We ran DFT (r2SCAN) on the Ti-In compound Ti₅In₃ (P4/mmm) and found that its theoretical density is 6.46 g/cm^3, its cohesion energy is 4.06 eV per atom and its total DOS at the Fermi energy is 0.529 per eV per atom.
When zinc fluorogermanate (R3̄) is calculated with DFT (r2SCAN), the theoretical density is 4.44 g/cm^3, the energy relative to competing phases is -102 meV atom⁻¹ and the cohesion energy is 3.98 eV per atom.
When barium nickel palladium arsenide (BaNiPdAs₂) (I4/mmm) is calculated with DFT (r2SCAN), the theoretical density is 7.09 g/cm^3, the cohesion energy is 4.09 eV per atom and the total DOS at the Fermi energy is 0.608 per eV per atom.
We ran DFT (r2SCAN) on TiNbS2 (P-6m2) and found that its theoretical density is 5.59 g/cm^3, its energy relative to competing phases is 32 meV atom⁻¹, its cohesion energy is 5.62 eV per atom and its total DOS at the Fermi energy is 0.59 per eV per atom.
We ran rev-vdW-DF2 on hypochlorous acid (P2₁2₁2₁) and found that its theoretical density is 1.57 g/cm^3 and its energy relative to competing phases is 142 meV atom⁻¹.
When manganese tungsten nitride (Mn₂WN₄) (Fd3̄m) is calculated with DFT (r2SCAN), the theoretical density is 7.76 g/cm^3, the cohesion energy is 5.26 eV per atom and the total DOS at the Fermi energy is 0.331 per eV per atom.
We ran r2SCAN+rVV10 on Cu2SiSe3 (Cc) and found that its theoretical density is 5.32 g/cm^3, its energy relative to competing phases is 16 meV atom⁻¹ and its cohesion energy is 3.87 eV per atom. Measurements on it find a density of 5.15 g/cm³ (β, monoclinic).
When iron fluoride (Fe₄F₁₃) (P4̄m2) is calculated with r2SCAN+U, the theoretical density is 2.81 g/cm^3 and the energy relative to competing phases is 23 meV atom⁻¹.
We ran r2SCAN+U+rVV10 on rubidium tungsten chloride (RbWCl₄) (P4/mmm) and found that its theoretical density is 3.60 g/cm^3.
When KCrVO6 (P-1) is calculated with r2SCAN+U, the theoretical density is 3.06 g/cm^3 and the energy relative to competing phases is 54 meV atom⁻¹.
When iron dibromide (C2/m) is calculated with r2SCAN+U+rVV10, the theoretical density is 4.68 g/cm^3 and the energy relative to competing phases is -205 meV atom⁻¹. When FeBr2 (CdI2 type, P-3m1) is measured, the density is 4.64 g/cm³.
We ran r2SCAN+rVV10 on cobalt dichloride (Pa3̄) and found that its theoretical density is 3.95 g/cm^3, its energy relative to competing phases is 144 meV atom⁻¹ and its cohesion energy is 3.47 eV per atom. When CoCl2 (R-3m) is measured, the cohesive energy is 3.47 eV per atom. When CoCl2 (hexagonal, R-3m) is measured, the density is 3.36 g/cm³ (298 K).